platinum sesquisulfide (Pt₂S₃) [R3̄m, no. 166] / r2SCAN+rVV10 / plasma frequency 2.74 eV / rms Fermi velocity 4.98 ×10⁵ m/s / resistivity times mean free path 33.3 ×10⁻¹⁶ Ω m² / lowest plasma frequency 0.64 eV / highest plasma frequency 3.32 eV / resistivity times mean free path along best axis 22.7 ×10⁻¹⁶ Ω m²